| compound | space group | case | functional | remark | result |
|---|---|---|---|---|---|
| V2WMoS8 | P-6m2, no. 187 | (0001) in-plane biaxial strain of +1.5%, no out-of-plane cell relaxation | rev-vdW-DF2 | - | average nearest-neighbor distance 2.394 Å; shortest V–X distance (X in the first shell) 2.366 Å; longest V–X distance (X = first-shell neighbor) 2.367 Å |
| NbTi3O8 | C2/m | -3% biaxial strain in the (001) plane, other dimensions held | DFT (PBEsol) | - | average nearest-neighbor distance 1.934 Å; shortest Ti–X distance (X in the first shell) 1.924 Å; longest Ti–X distance (X = first-shell neighbor) 1.953 Å |
| SnMgSSe | Pmm2, no. 25 | cell parameters taken from PbMgSSe | DFT (r2SCAN) | - | average nearest-neighbor distance 2.610 Å; mean distance d_avg of the 4 nearest atoms from the Sn site 2.870 Å |
| TiNbAl2 | Pmmm, no. 47 | cell parameters taken from TiWAl2 | DFT (PBEsol) | - | average nearest-neighbor distance 2.717 Å; mean distance d_avg of the 12 nearest atoms from the Nb site 2.792 Å |
| Ga2AlP2Sb | P3m1, no. 156 | cell parameters taken from Ga2AlP2As | DFT (PBEsol) | - | average nearest-neighbor distance 2.338 Å; mean distance d_avg of the 4 nearest atoms from the Sb site 2.509 Å |
| delta-molybdenum mononitride | P63mc, no. 186 | (0001) in-plane biaxial strain of +2%, no out-of-plane cell relaxation | DFT (PBE) | - | average nearest-neighbor distance 2.164 Å; shortest Mo–X distance (X in the first shell) 2.151 Å; longest Mo–X distance (X = first-shell neighbor) 2.258 Å |
| Cs2PdCuF6 | Fm-3m, no. 225 | - | DFT (PBE) | doubtful | average nearest-neighbor distance 2.312 Å |
| Pb3CdS4 | Pmmm, no. 47 | (001) in-plane biaxial strain of +2%, no out-of-plane cell relaxation | DFT (r2SCAN) | - | average nearest-neighbor distance 2.896 Å; shortest Cd–X distance (X in the first shell) 2.815 Å; longest Cd–X distance (X = first-shell neighbor) 3.003 Å |
| zinc metagermanate | R3c, no. 161 | cell parameters taken from ZnSnO3 | DFT (PBEsol) | - | average nearest-neighbor distance 1.947 Å; mean distance d_avg of the 6 nearest atoms from the Ge site 2.051 Å |
| Ca3Pb | Pm-3m, no. 221 | +1.6% [001] uniaxial strain, lateral dimensions fixed | DFT (PBEsol) | - | average nearest-neighbor distance 3.530 Å; shortest Pb–X distance (X in the first shell) 3.530 Å; longest Pb–X distance (X = first-shell neighbor) 3.559 Å |
| Ga2ScInO6 | R3, no. 146 | (0001) in-plane biaxial strain of -3%, no out-of-plane cell relaxation | DFT (PBEsol) | - | average nearest-neighbor distance 1.933 Å; shortest Ga–X distance (X in the first shell) 1.903 Å; longest Ga–X distance (X = first-shell neighbor) 2.026 Å |
| InAlSeTe | P3m1 | on the lattice of InGaSeTe | rev-vdW-DF2 | - | average nearest-neighbor distance 2.664 Å; mean distance d_avg of the 4 nearest atoms from the Al site 2.636 Å |
| indium monoselenide | - | nanosheet, biaxial in-plane strain ε = -1% | DFT (PBE) | - | average nearest-neighbor distance 2.672 Å; thickness between the outermost atoms 5.421 Å; shortest In–X distance (X in the first shell) 2.672 Å; longest In–X distance (X = first-shell neighbor) 2.823 Å |
| zinc thiogallate | Aem2, no. 39 | - | DFT (PBEsol) | doubtful | average nearest-neighbor distance 2.287 Å |
| nickel phosphorus trisulfide | C2/m, no. 12 | shear strain of +4.5% between the [100] and [010] directions | PBE+D3(BJ) | - | average nearest-neighbor distance 2.106 Å; shortest S–X distance (X in the first shell) 2.029 Å; longest S–X distance (X = first-shell neighbor) 2.046 Å |
| Cd2SeTe | R-3m, no. 166 | shear strain of +3% between the [1-100] and [0001] directions | DFT (r2SCAN) | - | average nearest-neighbor distance 2.873 Å; shortest Se–X distance (X in the first shell) 2.840 Å; longest Se–X distance (X = first-shell neighbor) 2.903 Å |